Task: estimate the r2SCAN+U, at the ground state's structure result for NaBaThF7 (P2_1/m).
Answer: estimated energy gap from the Eu²⁺ 5d level to the bottom of the conduction band 0.24 eV

Task: estimate the r2SCAN+U, at the ground state's structure result for Ca(N3)2 (Fddd).
Answer: estimated energy gap from the Eu²⁺ 5d level to the bottom of the conduction band 0.44 eV

Q: What does r2SCAN+U, at the ground state's structure give for SrBeF4 (Pnma)?
A: The estimated energy gap from the Eu²⁺ 5d level to the bottom of the conduction band is 0.76 eV.

Task: estimate the r2SCAN+U, at the ground state's structure result for RbKSiF6 (F-43m).
Answer: estimated energy gap from the Eu²⁺ 5d level to the bottom of the conduction band 0.96 eV

Task: estimate the r2SCAN+U, at the ground state's structure result for CsKSi2H6 (R-3m).
Answer: estimated energy gap from the Eu²⁺ 5d level to the bottom of the conduction band 1.21 eV

Q: What does r2SCAN+U, at the ground state's structure give for KBe2F5 (P321)?
A: The estimated energy gap from the Eu²⁺ 5d level to the bottom of the conduction band is 1.31 eV.

Q: What does r2SCAN+U ΔSCF estimate give for KBa4B3N6 (R-3m) (site: Ba2)?
A: The estimated energy gap from the Eu²⁺ 5d level to the bottom of the conduction band is 0.32 eV.

Q: What does r2SCAN+U, at the ground state's structure give for KBa2Br5 (P2_1/c)?
A: The estimated energy gap from the Eu²⁺ 5d level to the bottom of the conduction band is 0.81 eV.

Task: estimate the r2SCAN+U, at the ground state's structure result for Sr5Br8Cl2 (P4/n).
Answer: estimated energy gap from the Eu²⁺ 5d level to the bottom of the conduction band 1.25 eV

Q: What does r2SCAN+U, at the ground state's structure give for RbKSi2H6 (R-3m)?
A: The estimated energy gap from the Eu²⁺ 5d level to the bottom of the conduction band is 1.33 eV.

Q: What does r2SCAN+U, at the ground state's structure give for CaCN2 (R-3m)?
A: The estimated energy gap from the Eu²⁺ 5d level to the bottom of the conduction band is 0.55 eV.

Q: What does r2SCAN+U, at the ground state's structure give for olivine-type Ca2SiS4?
A: The estimated energy gap from the Eu²⁺ 5d level to the bottom of the conduction band is 0.61 eV.

Q: What does r2SCAN+U ΔSCF estimate give for CsCl-type KBr?
A: The estimated energy gap from the Eu²⁺ 5d level to the bottom of the conduction band is 1.40 eV.

Q: What does r2SCAN+U, at the ground state's structure give for RbKS (Pnma)?
A: The estimated energy gap from the Eu²⁺ 5d level to the bottom of the conduction band is -0.09 eV.

Task: estimate the r2SCAN+U, at the ground state's structure result for K2SiF6 (R-3m).
Answer: estimated energy gap from the Eu²⁺ 5d level to the bottom of the conduction band 0.94 eV